First-principles data

## atomic I adsorbed on Ir(111) precovered with 3.1 acac per nm², 1.61 nm² cell, acac: acetylacetonate
rev-vdW-DF2 results
remark: the layer has a lower arrangement that the search missed; the search may have missed a lower arrangement of the layer
nearest surface Ir distance from adsorbate I: 2.73 Å